DFT results

GGA-PBE run on Si2CGe [P3m1], N_C defect, site fraction 1/9 finished: a = 3.487 Å, lattice constant c = 5.947 Å, doped-site bond distance d_avg, averaged over the 4 nearest neighbours = 2.080 Å, relative change in volume per atom = 0.560 %